Simulation summary

the reaction cyclo[CCCHCHCHCH]* → cyclo[CCCCHCHCH]* + H* on Ir(211)
functional: rev-vdW-DF2
remark: this method missed its lab check
reaction barrier measured from the adsorbed reactant: 1.07 eV

elementary step WOCl₂* + * → WCl₂* + O* on tetragonal WSi₂(112) with Si termination
functional: r2SCAN+rVV10//rev-vdW-DF2
remark: the same calculation in rev-vdW-DF2 missed its lab check
reaction barrier measured from the adsorbed reactant: 0.69 eV

cleavage of hydrogen from surface-bound CH₃CHCH, with CH₂CHCH and H both staying adsorbed, on C54-TiSi₂(111) terminated by silicon
functional: optB88-vdW//rev-vdW-DF2
remark: the same calculation in rev-vdW-DF2 missed its lab check
reaction barrier measured from the adsorbed reactant: 1.31 eV

dissociation of adsorbed BF₃ into adsorbed BF₂ and F on W(110)
functional: rev-vdW-DF2
remark: this method missed its lab check
reaction barrier measured from the adsorbed reactant: 0.32 eV
ETS − E(gas-phase reactant): -0.31 eV

decomposition of adsorbed CCHCHCCHC to adsorbed CCHCHC and adsorbed CHC on the Rh(111) surface
functional: RPBE//rev-vdW-DF2
reaction barrier measured from the adsorbed reactant: 1.50 eV

Ru(cyclo-C(CHCH₃)CHCHCHCH)* → Ru* + cyclo-C(CHCH₃)CHCHCHCH* on Ru(0001)
functional: r2SCAN+rVV10//rev-vdW-DF2
remark: the same calculation in rev-vdW-DF2 missed its lab check; the barrier may be too low, as DFT didn't follow the whole path
reaction barrier measured from the adsorbed reactant: 0.44 eV

the reaction CHNH2* → CHNH* + H* on Al/Ni-terminated NiAl(110)
functional: rev-vdW-DF2
remark: this method missed its lab check
reaction barrier measured from the adsorbed reactant: 1.01 eV

dissociation of adsorbed CH₃C(CH₃)N into adsorbed CH₃C(CH₂)N and H on Mo(110)
functional: rev-vdW-DF2
remark: this method missed its lab check
reaction barrier measured from the adsorbed reactant: 0.54 eV

splitting of adsorbed CH₃N into adsorbed CH₃ and one nitrogen adatom on the silicon-terminated (101̄1) plane of hexagonal MoSi₂
functional: optB88-vdW//rev-vdW-DF2
remark: the same calculation in rev-vdW-DF2 missed its lab check
reaction barrier measured from the adsorbed reactant: 2.13 eV

surface reaction PH₃_ads → PH₂_ads + H_ads on NiSi(010) terminated by both Ni and Si atoms (axis convention b < a < c)
functional: RPBE//rev-vdW-DF2
reaction barrier measured from the adsorbed reactant: 0.49 eV
ETS − E(gas-phase reactant): -0.02 eV

surface reaction Mo(NH₂)Br₂(ads) → Mo(HBr)(NH)Br(ads) on Mo/N-terminated β-Mo₂N(001)
functional: rev-vdW-DF2
remark: this method missed its lab check; only an estimate, as no saddle converged
reaction barrier measured from the adsorbed reactant: 2.12 eV